DFT results

Within CCSD(T)//ωB97X-D3(BJ), dissociative electron attachment to gas-phase PbH yielding H⁻ and Pb (remark: not checked against measurements; an atom's spin-orbit lowering may be too small) is found to have a thermochemical threshold at 0 K of 1.22 eV.

An O atom (bonded to 1 In, 1 Ga and 1 Zn; 3.61 Å from the defect) at an O vacancy (charge +2; the missing O was bonded to 2 In and 2 Zn; nearest metals Zn at 2.3 Å, Zn at 3.1 Å, In at 3.1 Å and In at 3.2 Å) in underdense amorphous InGaZnO4 of density 5.24 g/cm³ was studied in LAK on r2SCAN geometries (remark: such values missed their lab check; a learned potential made the glass), where its ¹⁷O C_Q equals -4.55 MHz.

A Cl atom (in CHCl3MoO2; bonded to Mo; Cl-Mo 2.29 Å; one of 2 alike) of the adsorbed product of the step O-MoCl4* + HCOOH → O-MoCl3(O2CH)* + HCl (earlier: MoCl5 binds at O-H and loses Cl as HCl) on silanol-terminated SiO2 (α-cristobalite, (101) face) with 4.9 single ≡Si–OH sites per nm² (coverage 0.61 × 10¹⁴ cm⁻²) was studied in r2SCAN on r2SCAN+rVV10 geometries (remark: the product may have lower forms), where its ground-state partial charge on Cl from Bader analysis equals -0.42 e, its final-state partial charge on Cl from Bader analysis, including the charge of the core hole equals 0.12 e and its adsorbate Bader electron gain in the core-hole state (overstates charge transfer) equals 0.16.

the reaction (EtCp)* → cyclo[C(CH2CH2)CHCHCHCH]* + H* on Mo(110) was studied in harmonic transition-state theory on rev-vdW-DF2 (remark: this method missed its lab check on barriers), where its log10 of the forward rate coefficient in s⁻¹ at 200 °C equals 6.9, its log10 of the forward rate coefficient in s⁻¹ at 300 °C equals 7.8, its log10 of the forward rate coefficient in s⁻¹ at 400 °C equals 8.5 and its base-10 logarithm of the per-site reverse rate constant in s⁻¹ at 300 °C and unit coverages equals 2.8.

Within DFT (r2SCAN), a Ga atom (bonded to 5 O; to 4 O without the defect; 3.53 Å from the defect) at an O vacancy holding one H (charge +1; as H on metal; the missing O was bonded to 3 In and 1 Ga; nearest metals In at 2.0 Å, In at 2.2 Å, In at 2.3 Å, Ga at 2.9 Å and In at 3.7 Å) in non-crystalline In-Ga oxide of metal composition In:Ga = 3:1 (remark: not checked against measurements; a learned potential made the glass; without the cell's charged background, about 0.2 eV higher per unit of positive charge; with the core hole its sign may differ) is found to have a Ga 1s BE shift (initial state only) vs. mean Ga BE of the defect-free film of 0.60 eV and an initial-state Ga 1s core-level binding energy shift relative to the same atom in the defect-free structure of -0.01 eV.

Within r2SCAN+rVV10, the band of the twist of NH2 bonded to two Si (mixed with the Mo-N stretch of N bonded to Mo and Si; the higher in wavenumber of 2 such; one mode per cell) at the reacting site after the step N-H* + MoF6 → N-MoF5* + HF on β-Si3N4(0001) with 6.0 NH2 and 6.0 NH per nm² (1.5 nm² cell) (remark: the product may have lower forms) is found to have a proportion of the band due to the named motion of 55 %.

An O atom (bonded to 2 In and 1 Ga; 3.52 Å from the defect) at an O vacancy holding one H (charge -1; as H on metal; the missing O was bonded to 3 In; nearest metals In at 1.7 Å, In at 1.9 Å, In at 2.4 Å, Ga at 3.4 Å and In at 3.4 Å) in non-crystalline In-Ga oxide of metal composition In:Ga = 1:1 was studied in HSE06 on r2SCAN geometries (remark: such values missed their lab check; a learned potential made the glass; metals trap two of the electrons, and in HSE06 such forms are almost never as stable as charge +1), where its ¹⁷O C_Q equals 4.71 MHz.

Within r2SCAN with HSE06 band edges, a C dopant on an O site (C_{O}) in rhombohedral BaTiO3 (remark: the host's gap is unsure) is found to have a (+4/0) thermodynamic transition level above the valence band edge of 2.52 eV, a (+4/0) thermodynamic transition level below the conduction band edge of 1.44 eV, a (0/-2) thermodynamic transition level above the valence band edge of 2.72 eV and a (0/-2) thermodynamic transition level below the conduction band edge of 1.24 eV.

the He–Ga pair (neutral atoms, isolated) (lowest electronic state found, head-on collision, vs. center-of-mass energy) was studied in scalar-relativistic LDA (remark: not checked against measurements), where its distance of closest approach at 1000 eV equals 0.2272 angstrom and its distance of closest approach at 3000 eV equals 0.128 angstrom.

A Cl atom (bonded to Si of the surface) of reacted SiHCl3 (split into Cl2H2OSi (with OH from the slab, with no bond to the surface) and Cl (on Si)) on OH/H-terminated Si(100)-(2×1) (one of each per dimer, all OH on the same side of the dimer row) (coverage 0.85 × 10¹⁴ cm⁻²) was studied in r2SCAN+rVV10 (remark: other products may be lower), where its adsorbate–substrate bond distance d(Cl–Si) equals 2.10 angstrom and its height above the topmost non-hydrogen atom of the adsorbate-free surface equals 0.4 angstrom.

Within B2GP-PLYP-D3(BJ)//ωB97X-D3(BJ), the process (COF)2(g) + e⁻ → OCFCO(g) + F⁺(g) + 2e⁻ (parent molecule: oxalyl fluoride) (remark: this method's mean absolute error is over its lab check's limit) is found to have a thermochemical threshold at 0 K of 22.22 eV.

the gas-phase dissociative ionization e⁻ + MoOF2 → MoOF + F⁺ + 2 e⁻ was studied in ωB97M-V//ωB97X-D3(BJ) (remark: not checked against measurements), where its thermochemical threshold at 0 K equals 23.01 eV.

Within LAK with a full core hole on r2SCAN geometries, an O atom (neighbours Ga at 1.81 Å (which has 3 O), Ga at 1.90 Å (4 O), Zn at 2.09 Å (4 O); 2.7 Å from the defect) at an O vacancy (charge +2; the missing O was bonded to 2 Ga and 1 Zn; nearest metals Ga at 2.3 Å, Zn at 2.7 Å, Ga at 3.2 Å, Ga at 3.4 Å and Zn at 3.5 Å) in non-crystalline In–Ga–Zn oxide with [In]:[Ga]:[Zn] = 1:3:2 (broadened by 1 eV, energy scale aligned to the experimental peak of ZnO) (remark: not checked against measurements; a learned potential made the glass) is found to have a maximum cross-section σ_max of the 1st of 3 O K-edge absorption peaks of 0.32 Mb, an O K-edge absorption cross section at the 2nd of 3 peaks of 1.10 Mb and an O K-edge absorption cross section at the 3rd of 3 peaks of 0.39 Mb.

gaseous Ru(MeCp) (name: (methylcyclopentadienyl)ruthenium) was studied in ωB97M-V without VV10//ωB97X-D3(BJ) (remark: not checked against measurements), where its electronic contribution to the mean static polarizability equals 15.6 Å3.

Within transition-state theory on r2SCAN+rVV10, the reaction CH3* + H* → CH4(g) (recombinative desorption) at two neighbouring top atoms (Si-CH3 and Ge-H) on otherwise H-covered Si(111) (1.15 nm² cell) (remark: this method missed its lab check on barriers; a state with two lone dangling bonds may have a lower, spin-polarized form) is found to have a log10 of the rate constant in s⁻¹ at 400 °C of -7.2, a log10 of the rate constant in s⁻¹ at 600 °C of -2.5, a log10 of the rate constant in s⁻¹ at 800 °C of 0.5 and a log10 of the rate constant in s⁻¹ at 1000 °C of 2.5.

Within DFT (r2SCAN), Ca on Ga's site next to Li on Ga's site in wurtzite GaN [P63mc] (charge -2, Cs symmetry) (remark: the defect has a further local mode, which wasn't calculated; further local modes may be missing) is found to have an interatomic distance d_Li–N from the defect Li, averaged over 4 adjacent N atoms of 2.006 angstrom and a total magnetic moment (spin contribution) of 1 μ_B.